PBE+D3(BJ) predicts that a Zr_Ti center (site 2 of 2) in LiTi3S6 (space group P-3m1) (1 in 9) has a ΔE_sub of -0.4 eV.

vdW-DF-cx predicts that a (100)-oriented PtPdSi surface (space group I-4m2) (8.1 Å film) (remark: doubtful: it includes the strain energy of another functional's geometry) has a γ_surf of 1.7 J m⁻².

PBEsol gives a neutral Sb vacancy in Li3Sb (space group Fm-3m) (32-atom cell) (remark: doubtful: the moment doesn't fit the electron count, so bands are partly filled on this k-mesh) a total magnetization of the cell of 0.851 μB and a maximum local spin moment of 0.007 μB.

PBEsol predicts that a (100)-oriented CoCu4 surface (space group C2/m) (11.0 Å film) has a workfunction of 4.7 eV.